DFT results

compound; space group; case; method; remark; result
CaCrMnP2; I-4m2; Sr substituting for Ca, 1 in 5; PBEsol; -; "near-Fermi-level density of states (DOS, window half-width ≈ 0.4 eV) 0.679 states/eV per atom; spin polarization near EF -8.81 %; net μ_spin per cell 15.11 μ_B; maximum local spin moment 1.655 μ_B"
bismuth oxytelluride; I4/mmm, #139; lithium incorporated on the bismuth sublattice (Li_Bi), substitution level 1/10; PBEsol; -; near-Fermi-level density of states (DOS, window half-width ≈ 0.4 eV) 0.225 states/eV per atom
intermetallic TaNbCu₂Al₂; Amm2, #38; neutral copper antisite on the aluminum site (Cu_Al) (next to 2 Al, 4 Cu, 3 Nb and 3 Ta), calculated in a cell of 36 atoms; HSE06; -; near-Fermi-level density of states (DOS, window half-width ≈ 0.4 eV) 0.500 states/eV per atom
intermetallic TiVMo₆; P4/mmm, #123; -; HSE06; -; near-Fermi-level density of states (DOS, window half-width ≈ 0.4 eV) 0.501 states/eV per atom
intermetallic InGa₂; Fd-3m, #227; mercury incorporated on the indium sublattice (Hg_In), substitution level 1/8; HSE06; doubtful; near-Fermi-level density of states (DOS, window half-width ≈ 0.4 eV) 0.406 states/eV per atom
TaNbW2S8; P-6m2; neutral Ta vacancy, 48-atom cell; r²SCAN; -; near-Fermi-level density of states (DOS, window half-width ≈ 0.4 eV) 0.318 states/eV per atom
Cu2PdGeSe4; I-42m; -; r2SCAN+rVV10; -; near-Fermi-level density of states (DOS, window half-width ≈ 0.4 eV) 0.556 states/eV per atom
intermetallic Mg₆Pt₅Au; P2/m, #10; -; r²SCAN; -; near-Fermi-level density of states (DOS, window half-width ≈ 0.4 eV) 0.227 states/eV per atom
NiNb₂S₆ (nickel niobium sulfide); C2/m, #12; neutral niobium interstitial (Nbᵢ), calculated in a cell of 27 atoms; rVV10; -; near-Fermi-level density of states (DOS, window half-width ≈ 0.4 eV) 0.340 states/eV per atom
Ti6PtSn; Pm-3; -; PBEsol; -; near-Fermi-level density of states (DOS, window half-width ≈ 0.4 eV) 1.169 states/eV per atom
PtSnTa₂Se₈ (platinum tin tantalum selenide); P3m1, #156; neutral vacancy on the tantalum sublattice (V_Ta) (site 2 of 2), calculated in a cell of 36 atoms; HSEsol; -; near-Fermi-level density of states (DOS, window half-width ≈ 0.4 eV) 0.232 states/eV per atom
delta3-molybdenum mononitride; -; -; vdW-DF3-opt2; -; near-Fermi-level density of states (DOS, window half-width ≈ 0.4 eV) 0.390 states/eV per atom
intermetallic HfTiTaPd; P4mm, #99; tungsten incorporated on the titanium sublattice (W_Ti), substitution level 1/8; PBEsol; -; near-Fermi-level density of states (DOS, window half-width ≈ 0.4 eV) 0.890 states/eV per atom
intermetallic Ba₂MgZn₃Al₄; P-4m2, #115; neutral vacancy on the zinc sublattice (V_Zn) (5-fold site), calculated in a cell of 30 atoms; r²SCAN; -; near-Fermi-level density of states (DOS, window half-width ≈ 0.4 eV) 0.481 states/eV per atom
Ca2PtPd; P4/mmm; Ag substituting for Pd, 1 in 8; LDA (VWN); -; near-Fermi-level density of states (DOS, window half-width ≈ 0.4 eV) 0.289 states/eV per atom
intermetallic HfNi₁₂Al₃; P4/mmm, #123; -; MS-B86bl; -; "near-Fermi-level density of states (DOS, window half-width ≈ 0.4 eV) 0.564 states/eV per atom; spin polarization near EF -40.97 %; maximum local spin moment 0.338 μ_B"
Ba₃Ru₂ZnO₉ (barium ruthenium zinc oxide); P-3m1, #164; rhodium incorporated on the ruthenium sublattice (Rh_Ru), substitution level 1/4; SOGGA; -; near-Fermi-level density of states (DOS, window half-width ≈ 0.4 eV) 0.601 states/eV per atom
Pt₂B (platinum boride); P6₃/mmc, #194; lithium incorporated on the platinum sublattice (Li_Pt), doped with 25% lithium; r2SCAN+SOC; -; near-Fermi-level density of states (DOS, window half-width ≈ 0.4 eV) 0.388 states/eV per atom
intermetallic PdCu₂Zn₃; P4/mmm, #123; -; HSE06; -; near-Fermi-level density of states (DOS, window half-width ≈ 0.4 eV) 0.247 states/eV per atom
intermetallic TaNb₂MoCo₁₂; I4mm, #107; neutral vacancy on the niobium sublattice (V_Nb) (site 1 of 2), calculated in a cell of 32 atoms; r²SCAN; doubtful: the cells may be in different spin or electronic states, so their differences needn't come from the stated change; near-Fermi-level density of states (DOS, window half-width ≈ 0.4 eV) 0.707 states/eV per atom
intermetallic Y₃HfNi₈; R3m, #160; neutral vacancy on the yttrium sublattice (V_Y) (next to 3 Hf, 12 Ni and 1 Y), calculated in a cell of 36 atoms; HSE03; -; near-Fermi-level density of states (DOS, window half-width ≈ 0.4 eV) 0.536 states/eV per atom
cubic Laves phase PuRh₂; -; -; AM05; -; "near-Fermi-level density of states (DOS, window half-width ≈ 0.4 eV) 2.217 states/eV per atom; spin polarization near EF 75.37 %; maximum local spin moment 4.969 μ_B"
intermetallic Nb₂WCo₉; P4/mmm, #123; neutral tungsten antisite on the cobalt site (W_Co) (site 1 of 4), calculated in a cell of 48 atoms; r²SCAN; -; near-Fermi-level density of states (DOS, window half-width ≈ 0.4 eV) 0.785 states/eV per atom
TaNbMo2C2; P3m1; Zr substituting for Ta, 1 in 4; PBEsol; -; near-Fermi-level density of states (DOS, window half-width ≈ 0.4 eV) 0.382 states/eV per atom
D019 Mn₃Ge; -; copper incorporated on the germanium sublattice (Cu_Ge), substitution level 1/6; PBEsol; -; "near-Fermi-level density of states (DOS, window half-width ≈ 0.4 eV) 1.263 states/eV per atom; spin polarization near EF 41.50 %; net μ_spin per cell 21.13 μ_B; maximum local spin moment 1.538 μ_B"
TaVSi₂P₂; P4mm, #99; -; r²SCAN; -; near-Fermi-level density of states (DOS, window half-width ≈ 0.4 eV) 0.223 states/eV per atom
Ti6PtSn2; P-62m; -; PBEsol; -; near-Fermi-level density of states (DOS, window half-width ≈ 0.4 eV) 1.051 states/eV per atom
intermetallic ScZrNi₄Al₂; P-6m2, #187; gallium incorporated on the aluminum sublattice (Ga_Al), doped with 25% gallium; HSE06; -; near-Fermi-level density of states (DOS, window half-width ≈ 0.4 eV) 0.470 states/eV per atom
Sc₃ZnAl₃Si₂ (scandium zinc aluminum silicide); P-62m, #189; -; r²SCAN; -; near-Fermi-level density of states (DOS, window half-width ≈ 0.4 eV) 0.446 states/eV per atom
intermetallic Ti₃Pd₅; Ibam, #72; neutral vacancy on the titanium sublattice (V_Ti) (next to 10 Pd and 2 Ti), calculated in a cell of 32 atoms; r2SCAN+D3(BJ)-ATM; -; near-Fermi-level density of states (DOS, window half-width ≈ 0.4 eV) 0.726 states/eV per atom
Sc2In3; P4/m; -; r2SCAN+SOC; -; near-Fermi-level density of states (DOS, window half-width ≈ 0.4 eV) 0.645 states/eV per atom
VMo₂NbO₈ (vanadium molybdenum niobium oxide); Cmmm, #65; neutral vacancy on the oxygen sublattice (v_O) (next to 1 Mo, 1 Nb and 1 V), calculated in a cell of 24 atoms; PBEsol; not the ground state; "near-Fermi-level density of states (DOS, window half-width ≈ 0.4 eV) 0.450 states/eV per atom; spin polarization near EF 1.91 %; net μ_spin per cell 3.418 μ_B; maximum local spin moment 1.149 μ_B"